First-principles data

[PW91] cubic elpasolite Rb2KCrF6: magnetic moment = 0.30 μ_B/atom
[DFT-PBE] Co4Cu [Immm, #71] (remark: doubtful: it includes the strain energy of another functional's geometry): formation energy = 0.14 eV per atom
[DFT-r2SCAN] SrAlGe(11-20) [P-6m2, #187], 12.9 Å film: average nearest-neighbour interatomic distance = 2.782 angstrom, height difference between the highest and lowest nuclei in the film = 11.34 angstrom, closest atom–atom distance = 2.446 angstrom
[PET-OMAD-S (machine-learned potential)] ScInZr2N4 [R3m, #160], substitutional Al impurity at the In site (Al_In), 1 in 4: substitutional energy = -2.46 eV
[DFT-PBE] ZrTiO4 [C2/m] (remark: doubtful: it includes the strain energy of another functional's geometry): formation energy = -3.20 eV per atom [measured: ZrTiO4 (Pbcn): formation enthalpy -2024.1 kJ/mol (298 K)]
[DFT-PBEsol] MgSc2Ga2 [P4/mbm], (100) surface, 3.6 Å film: surface energy σ = 1.52 J/m^2
[DFT-PBE] RuNiAl2(1 1 0) [P4/mmm, #123], 6.3 Å film (remark: doubtful: it includes the strain energy of another functional's geometry): surface energy σ = 1.94 J/m^2
[DFT-PBE] cubic strontium disilicide(0 0 1), 8.2 Å film: E_vac − EF = 3.58 eV
[revPBE] MnP-type nickel monogermanide(0 0 1), 8.6 Å film: E_vac − EF = 4.35 eV
[DFT-PBEsol] cesium strontium bromide (CsSrBr3) [Pnma, #62], (0 0 1) face, 12.1 Å film: surface energy σ = 0.21 J/m^2
[DFT-PBEsol] copper (Cu), (110)-oriented film, about 11 Å thick: calculated energy band gap = 0.00 eV
[DFT-PBEsol] FeNiB2(0 1 0) [Pmn2_1, #31], 15.3 Å film (remark: doubtful): density of electronic states g(E) within roughly 0.2 eV on either side of the Fermi level = 0.527 states/eV per atom
[DFT (LDA)] 1T-hafnium(IV) sulfide, 2D sheet, 2 layers: valence band maximum below the vacuum level = 6.37 eV
[DFT-r2SCAN] ScGe2SbSe5 [P3m1, #156] (remark: doubtful): me* = 0.31 m0
[DFT-PBEsol] CsCl-type iron rhodium(1 1 0), 6.3 Å film: E_vac − EF = 4.99 eV
[PET-OMat-S (machine-learned potential)] Li3InCo2O6 [C2/m, #12]: cell volume per atom = 9.2 A^3/atom
[PET-MAD-S 1.6 (machine-learned potential)] TaNb(0 1 0) [Cmmm, #65], 9.3 Å film: surface energy σ = 2.33 J/m^2
[DFT (LDA)] rock-salt hafnium(IV) carbide(1 1 0) [Fm-3m, #225], 11.3 Å film: E_vac − EF = 3.97 eV [measured: HfC (Fm-3m): work function 3.4 eV]
[RPBE] δ-Al3Ni2 [P-3m1, #164], neutral Al vacancy (V_Al) (11-fold site), 30-atom cell, Ni-rich (remark: doubtful: it includes the strain energy of another functional's geometry): E_f = 2.00 eV
[DFT-r2SCAN] ζ′-Au5Sn, substitutional In impurity at the Sn site (In_Sn), 1 in 4: density of electronic states g(E) within roughly 0.4 eV on either side of the Fermi level = 0.284 states/eV per atom
[DFT-PBE] HfNb3Al2C2 [P3m1, #156]: density of electronic states g(E) within roughly 0.4 eV on either side of the Fermi level = 0.352 states/eV per atom
[DFT-PBE] GdEuO2(11-20) [R3m, #160], 3.8 Å film: highest spin moment of any atom = 6.745 Bohr magnetons
[DFT-PBE] vacancy-ordered double perovskite cesium hexachlorotellurate(IV), (1 1 1) face, 12.1 Å film: valence band maximum below the vacuum level = 6.29 eV
[AM05] ScCu2AlO4(11-20) [P-3m1, #164], 7.5 Å film (remark: doubtful: it includes the strain energy of another functional's geometry): surface energy σ = 1.15 J/m^2
[DFT-r2SCAN] MnP [Pnma], (100) surface, 10.4 Å film (remark: doubtful: it includes the strain energy of another functional's geometry): surface energy σ = 2.75 J/m^2
[DFT-PBEsol] calcite-type chromium orthoborate, substitutional Cl impurity at the O site (Cl_O), 16.7% Cl: net μ_spin per cell = 7 Bohr magnetons, highest spin moment of any atom = 3.254 Bohr magnetons
[DFT-PBEsol] CoWP(0 0 1) [Pnma, #62], 6.7 Å film: E_vac − EF = 4.33 eV
[DFT-PBE] MgZnTe2 [Pmn2_1, #31], neutral Mg vacancy (V_Mg), 32-atom cell (remark: doubtful: the moment doesn't fit the electron count, so bands are partly filled on this k-mesh): net μ_spin per cell = 1.248 Bohr magnetons, highest spin moment of any atom = 0.140 Bohr magnetons
[PET-OMat-S (machine-learned potential)] PtSSe [P-3m1, #164] (remark: doubtful: it includes the strain energy of another functional's geometry): formation energy = -0.34 eV per atom
[DFT-r2SCAN] Ir4ZnAlB4(1 1 0) [C2/m, #12], 11.3 Å film: surface energy σ = 2.51 J/m^2
[DFT-HSE06] LaTeF [P4/nmm], (100) surface, 4.3 Å film: calculated minimum direct band gap = 3.115 eV
[DFT (LDA)] Ta3Ti2C5 [C2/m], neutral Ta vacancy (site 1 of 2), 30-atom cell: density of electronic states g(E) within roughly 0.4 eV on either side of the Fermi level = 0.257 states/eV per atom